When Al2O3 in P21/c is calculated with HSE12s, the theoretical direct band gap is 6.644 eV. As measured, Al2O3 (α, R-3c) has a band gap of 8.8 eV (300 K).